Simulation summary

Crystal; Symmetry; System; Theory; Remark; Result
In2GaP2As; #8; neutral indium vacancy (site 1 of 4), 36-atom cell; MS1; doubtful: the moment doesn't fit the electron count, so bands are partly filled on this k-mesh; "total spin magnetic moment of the cell 2.499 μB; largest atomic spin magnetic moment 0.318 μB"
tetragonal spinel GeCu2O4; -; selenium replacing copper, 1 in 8; r2SCAN; "not the ground state; doubtful: two programs disagree under PBEsol"; total spin magnetic moment of the cell 7 μB
CoCu2Al2; R3m; Si substituting for Al (next to 9 Al and 3 Co), 1 in 14; PBEsol; doubtful; total spin magnetic moment of the cell 4.789 μB
Rb2CdCl2Br2; #139; selenium replacing bromine, 1 in 10; r2SCAN; -; "total spin magnetic moment of the cell 1 μB; largest atomic spin magnetic moment 0.639 μB"
NaMnSi2O6 pyroxene; -; nickel replacing manganese, 1 in 4; PBEsol; -; "total spin magnetic moment of the cell 13 μB; largest atomic spin magnetic moment 3.174 μB"
Bi3Te2S; P-3m1; Cl substituting for Te (6-fold site), 1 in 12; r²SCAN+D3(BJ); doubtful; "total spin magnetic moment of the cell 0.333 μB; largest atomic spin magnetic moment 0.032 μB"
In3GaP4; #6; ruthenium replacing gallium, 1 in 4; r²SCAN+rVV10; -; "total spin magnetic moment of the cell 0.926 μB; largest atomic spin magnetic moment 0.385 μB"
Co4B6O13; #217; fluorine replacing oxygen (4-fold site), 1 in 26; r²SCAN+rVV10; not the ground state; "total spin magnetic moment of the cell 23 μB; largest atomic spin magnetic moment 2.523 μB"
Mg2VO3; #71; neutral magnesium vacancy, 48-atom cell; HSE06; -; "total spin magnetic moment of the cell 0.000 μB; largest atomic spin magnetic moment 2.355 μB"
ScIn2AlN4; #10; zinc replacing aluminum, 1 in 4; r2SCAN; doubtful; total spin magnetic moment of the cell 0.951 μB
monoclinic LaTaO4; -; lead replacing tantalum, 12.5% Pb; rMS-RPBEl; -; "total spin magnetic moment of the cell 1 μB; largest atomic spin magnetic moment 0.391 μB"
CaCdPH; #186; neutral hydrogen vacancy, 32-atom cell; r²SCAN+D3(BJ)-ATM; -; "total spin magnetic moment of the cell 1 μB; largest atomic spin magnetic moment 0.113 μB"
SrB2MnO6; R-3; S substituting for O, 1 in 24; EV93; -; "total spin magnetic moment of the cell 12 μB; largest atomic spin magnetic moment 2.839 μB"
LiCa2TcH6; #225; molybdenum replacing technetium, 1 in 4; LDA; -; "total spin magnetic moment of the cell 1 μB; largest atomic spin magnetic moment 0.655 μB"
Ga5Al3P2As6; #6; neutral phosphorus vacancy (next to 2 Al and 2 Ga), 32-atom cell; r2SCAN; doubtful; "total spin magnetic moment of the cell 0.333 μB; largest atomic spin magnetic moment 0.040 μB"
CoC6N6H8O2; #12; neutral hydrogen vacancy (site 2 of 3), 46-atom cell; r2SCAN; -; "total spin magnetic moment of the cell 7 μB; largest atomic spin magnetic moment 2.874 μB"
SrAgP; #194; germanium replacing phosphorus, 1 in 8; r²SCAN+D3(BJ); doubtful: the moment doesn't fit the electron count, so bands are partly filled on this k-mesh; "total spin magnetic moment of the cell 0.551 μB; largest atomic spin magnetic moment 0.089 μB"
La4Ti3O12; #148; tin replacing lanthanum (6-fold site), 1 in 8; r²SCAN+D3(BJ); -; "total spin magnetic moment of the cell 1 μB; largest atomic spin magnetic moment 0.227 μB"
Pb3O4; P42/mbc; Sr substituting for Pb (6-fold site), 1 in 12; r2SCAN; doubtful: the moment doesn't fit the electron count, so bands are partly filled on this k-mesh; "total spin magnetic moment of the cell 1.659 μB; largest atomic spin magnetic moment 0.145 μB"
Ag3VSe4; #215; neutral antisite vanadium on the silver sublattice, 32-atom cell; PBEsol; -; "total spin magnetic moment of the cell 2 μB; largest atomic spin magnetic moment 1.018 μB"
MgCd3STe3; #160; neutral cadmium vacancy (next to 1 S and 3 Te), 32-atom cell; r2SCAN; doubtful; "total spin magnetic moment of the cell 0.253 μB; largest atomic spin magnetic moment 0.059 μB"
chalcopyrite CuInSe2; -; tantalum replacing indium, 1 in 8; r²SCAN+D3(BJ); -; "total spin magnetic moment of the cell 1.926 μB; largest atomic spin magnetic moment 1.091 μB"
MnS; #119; chromium replacing manganese, 1 in 16; v2-sregTM; -; "total spin magnetic moment of the cell 1 μB; largest atomic spin magnetic moment 4.153 μB"
Y6RuI10; P-1; neutral Ru-on-I antisite (site 2 of 5), 34-atom cell; rMS-RPBEl; -; "total spin magnetic moment of the cell 0.973 μB; largest atomic spin magnetic moment 0.111 μB"